crystal	functional	In-Si bond length to the leaving ligand in the reactant [Å]	total Mayer-Wiberg bond order to the leaving ligand	k_rel (relaxed force constant) of the bond undergoing dissociation [N/m]	Bader charge of the leaving ligand in the reactant [e]	D_e (frozen fragment geometries) [kJ mol⁻¹]
gas-phase reaction In(SiH3)Cl2 → InCl2 + SiH3	PBE0-D3(BJ)	2.555	0.92	126	0.07	258